Within TASK, Sr2PI [R-3m] is found to have an electron effective mass m* of 0.48 m0.
stibnite (antimony(III) sulfide) (under +1.5% shear between [001] and [010]) was studied in TM, where its electron effective mass m* equals 0.40 m0.
InScZnO4 [R3m] (+1% biaxial strain in the (0001) plane) was studied in optB86b-vdW, where its electron effective mass m* equals 0.26 m0.
Within PBEsol, Pb2S4SnZn [Pm, monoclinic] (P = 4 GPa) is found to have an electron effective mass m* of 0.40 m0.